Calculated properties

SrMgZn2 (R-3m, no. 166) (keeping the SrMgCu2 lattice) was studied in GGA-PBEsol, where its resistivity at 300 K equals 18 μΩ cm. Within r²SCAN, RuPt (Pmma, no. 51) is found to have a resistivity at 300 K of 22 μΩ cm.